DFT results

Si_N in free-standing monolayer h-BN was studied in rev-vdW-DF2 (remark: such values missed their lab check), where its (1+/0) defect level above the top of the valence band equals -0.20 eV, its position of the +1/0 defect transition level relative to E_vac equals -6.17 eV, its (0/1-) defect level above the top of the valence band equals 2.38 eV and its position of the 0/-1 defect transition level relative to E_vac equals -3.60 eV.